DFT results

Calculations on the Ga₃Al₂P₅ (112̄0) surface (R3m) (t_film = 5.8 Å) with PBEsol yield a CBM depth below vacuum of 5.16 eV.

With SevenNet-l3i5 (machine-learned potential), we obtain for Ni₂MnAl (P4/mmm) (remark: doubtful: the cell and its end members may not have kept one structure) a NiAl–NiMn mixing energy (Pm3̄m endmembers as reference) of 1.245 meV per atom.

Calculations on neutral carbon at an interstitial site (Cᵢ) in beta-TiCl₃ (in the titanium-rich limit, using a cell of 24 atoms) with PBE+D3(BJ) yield an E_f of 3.43 eV.

With MS2, we obtain for the (111) surface of LiAu3 (Pm-3m) (9.2 Å film) a work function of 4.64 eV.